Calculated properties

With CCSD(T)//PBE0-D3(BJ), we obtain for the gas-phase reaction InMe2(OAc) → InMe2 + OAc (remark: not checked against measurements; the program warned about an electronic state) a bond dissociation energy at 298 K (as an enthalpy) of 452.9 kJ/mol.
Calculations on the gas-phase reaction SiMe3(OAc) → SiMe3 + OAc with CCSD(T)//PBE0-D3(BJ) (remark: not checked against measurements; the program warned about an electronic state) yield a bond dissociation energy at 298 K (as an enthalpy) of 517.0 kJ/mol.